First-principles data

CdZn2O3 (Cc), (010) surface, 15.1 Å film / hybrid DFT (HSE06) / calculated Eg (direct) 1.942 eV